First-principles data

compound & symmetry & case & theory & remark & result \\
\hline
(001) ε-FeSi-type NiSi surface & - & slab thickness = 8.9 Å & DFT-PBE & - & N(E) within ~0.2 eV of EF 0.310 states/eV per atom \\
hexagonal BaTiO3 & - & In replacing Ti (site 2 of 2), 1 of 6 replaced & DFT-PBEsol & doubtful & total spin magnetic moment of the cell 0.000 μB; maximum atom-resolved spin moment 0.000 μB \\
Ni2InSb & Pmn21 & - & SevenNet-0 (machine-learned potential) & - & lowest optical-branch frequency at the BZ center (negative for an imaginary mode) 49.81 cm^-1 \\
VCrP2Se8 & C2, #5 & - & DFT-HSE06 & - & calculated Eg 1.04 eV \\
ordered Ge0.875Si0.125 & R3, #146 & Sb replacing Ge (site 2 of 3), with 14.3% antimony & DFT-PBEsol & - & lattice parameter a 9.954 Å; unit-cell edge length c 6.029 Å; mean distance between the dopant and its 4 nearest neighbours 2.697 Å; relative change in volume per atom 4.889 % \\
FeCl2 & R-3m, #166 & sheet, 2 monolayers & DFT-PBE & - & magnetic moment per atom 1.33 μ_B/atom \\
(001) B1 YN surface & - & slab thickness = 17.2 Å & PW91 & - & E_vac − E_VBM 3.25 eV \\
(110) CoNiGeSi surface & Pmm2, #25 & slab thickness = 6.7 Å & DFT-r2SCAN & - & work function φ 4.75 eV \\
CsAlS2 & Fd-3m, #227 & - & DFT-PBE & - & formation enthalpy -1.08 eV/atom \\
HfTiSi2O8 & I-4m2, #119 & neutral Si vacancy (site 1 of 2), calculated in a cell of 36 atoms & DFT-PBEsol & doubtful & total spin magnetic moment of the cell 4 μB; maximum atom-resolved spin moment 1.014 μB \\
B2 IrAl & Pm-3m & Ge substituting for Al, 1 in 16 & DFT-PBEsol & - & energy of substitution 2.48 eV \\
Ti2SeS & P-6m2 & (11-20) surface, 9.8 Å film & vdW-DF-cx & - & work function φ 3.59 eV \\